Computed values

Crystal, Symmetry, Method, Result
IrBi3O7, P-1, HSE06 hybrid DFT, calculated smallest valence-to-conduction band separation at the same k-point 0.82 eV
AuFr3S2, R-3c, r2SCAN+rVV10, formation energy per atom -1.06 eV/atom
Ga6Pd4Sr, P-6m2, r2SCAN meta-GGA, number of electrons in occupied 4d states per Pd atom 9.3; occupied Pd 4d band center relative to the Fermi level -3.55 eV; number of electrons in occupied 4s states per Ga atom 1.2; occupied Ga 4s band center relative to the Fermi level -6.30 eV; number of electrons in occupied 4p states per Ga atom 2.1; occupied Ga 4p band center relative to the Fermi level -3.52 eV
C10H10N12O2Zn, P21/c, r2SCAN+rVV10, number of electrons in occupied 2p states per N atom 3.4; occupied N 2p band centre relative to the VBM -4.04 eV; number of electrons in occupied 1s states per H atom 0.6; occupied H 1s band centre relative to the VBM -6.20 eV
MnTi2B2, P4/mbm, r2SCAN meta-GGA, partial DOS of Ti 3d states at E_F per eV and Ti atom 0.25; partial DOS of Mn 3d states at E_F per eV and Mn atom 0.55; partial DOS of B 2p states at E_F per eV and B atom 0.085
CuLa3Ge3, Imm2, r2SCAN meta-GGA, density of states at the Fermi level 0.46 per eV per atom
Y2Co17, R-3m, r2SCAN meta-GGA, d ln M/d ln V 0.63; bulk modulus 157 GPa
Mn2AgAu9, P4/mmm, r2SCAN meta-GGA, shortest Mn–Au distance 2.86 Å; Au–Au nearest-neighbor distance 2.88 Å; shortest Ag–Au distance 2.90 Å
ZnGeTeO6, P-31c, r2SCAN meta-GGA, bulk modulus B 154 GPa
ordered Sr0.5Ca0.5Ag, Pmma, r2SCAN meta-GGA, absolute value of the nuclear quadrupole coupling constant of calcium 0.758 MHz; maximum calcium nuclear quadrupole resonance (NQR) frequency 0.157 MHz
FrK2Ho(PO4)2, P-3m1, r2SCAN meta-GGA, valence-band hole effective mass within the ab plane 6.9 m_e; effective hole mass along the crystallographic c axis 4.0 m_e
ordered K0.5Na1.5AuSb, Pm, r2SCAN+rVV10, shortest Au–Sb distance 2.66 Å; shortest Na–Sb distance 3.14 Å; Na–Na nearest-neighbor distance 3.35 Å; shortest K–Sb distance 3.39 Å